DFT results

NaTaN2 (I-42d) by DFT-PBEsol => mean electronic relative permittivity 5.686, long-wavelength refractive index (mean over directions) 2.385, birefringence (extraordinary less ordinary index) 0.191
Fe2Co3Pt4 (001) (C2/m), 7.5 Å film by PBEsol+SOC => density of states within about 0.2 eV of the Fermi level 1.153 states/eV per atom, largest spin moment on one atom 2.838 μB, largest orbital moment on one atom, in size 0.110 μB
Ti2FeIn (P4/mmm), (110) surface, 6.1 Å film by DFT (r2SCAN) => calculated band gap 0.0 eV
ordered PdNiGe0.5Si0.5 (P4mm), Si_Pd^0 defect (next to 4 Ge, 4 Ni, 4 Pd and 1 Si), 24-atom cell by DFT (r2SCAN) => mean outward shift of the defect site's first shell of neighbours 0.030 Å, largest shift of a host atom 0.405 Å
Ir2Ag3PtNi2Al8 (Amm2) by DFT-PBEsol => formation energy -0.5 eV per atom
PtCu3 (Pm-3m), Rh_Pt defect, 1 in 8 by DFT (r2SCAN) => substitution energy 0.9 eV
Sn2Sb2STe4 (P-3m1), Se substituting for Te (6-fold site), 1 in 16 by TPSSh => calculated widest gap near the Fermi level 0.425 eV, calculated gap between filled and empty levels 0.425 eV
Sr2CoPtO6 (100) (I4/m), 5.2 Å film by DFT-PBEsol => surface energy 0.8 J/m²
AlBNP (P3m1) by DFT (r2SCAN) => lattice constant a 3.157 Å, lattice constant c 5.305 Å
Yb3Co (Pnma), (100) surface, 10.7 Å film by hybrid DFT (HSE06) (remark: doubtful: it includes the strain energy of another functional's geometry) => surface energy 0.7 J/m²
Mn2FeAs (F-43m), (110) surface, 4.0 Å film by PBEsol+SOC => work function 4.1 eV
Co4Ni (001) (Immm), 6.1 Å film by hybrid DFT (HSE06) => calculated band gap 0.0 eV
TiMo7N8 (P-6m2) by SCAN+rVV10 (remark: doubtful: it includes the strain energy of another functional's geometry) => formation energy -0.7 eV per atom
Zr2In3 (P4/m) by PET-OMat-S (machine-learned potential) => volume 22 Å³ per atom
HfGe3Si2N8 (C2/m) by N12-SX => calculated widest gap near the Fermi level 2.527 eV, calculated gap between filled and empty levels 2.527 eV
YZr3N4 (Pm-3m) by r²SCAN+SOC => density of states within about 0.4 eV of the Fermi level 0.287 states/eV per atom
RhPt2 (I4/mmm) by DFT (r2SCAN) => density of states within about 0.4 eV of the Fermi level 1.550 states/eV per atom
SrMgAl4 (P-3m1), Cd_Mg defect, 1 in 9 by DFT-PBEsol (remark: doubtful) => substitution energy 0.4 eV
AlN (P42/mnm) by DFT (r2SCAN) => elastic constant C44 111.7 GPa, Poisson's ratio (Hill average) 0.271, Vickers hardness (empirical estimate) 16.33 GPa, longitudinal speed of sound in a polycrystal 10.46 km/s, transverse speed of sound in a polycrystal 5.860 km/s, elastic Debye temperature 878.4 K [measured: AlN (P63mc): Poisson's ratio = 0.24 (ceramic), longitudinal speed of sound = 10.4 km/s, transverse speed of sound = 6.27 km/s (ceramic, hot pressed, 1% porosity), Debye temperature = 1150 K (298 K); AlN (hexagonal, P63mc): Knoop hardness = 1230 kgf/mm² (load 1 kgf)]
ordered Mg0.5Cd0.5Se (010) (Cm), 4.3 Å film by HISS+SOC => calculated band gap 3.7 eV
LuInI6 (C2), sheet, 2 layers by SCAN => electron affinity 4.6 eV
Ba2CaPd3Bi4 (P-4m2), neutral Bi vacancy (site 3 of 3), 30-atom cell by DFT (LDA) => density of states within about 0.4 eV of the Fermi level 0.489 states/eV per atom
Sr4In2Ga, (10-11) film, about 14 Å thick (on the ordered crystal's own axes), with La for the outermost Sr by DFT-PBEsol => density of states within about 0.2 eV of the Fermi level 0.907 states/eV per atom
Pd2AgSb (110) (Fm-3m), 11.4 Å film by mBEEF => density of states within about 0.2 eV of the Fermi level 0.511 states/eV per atom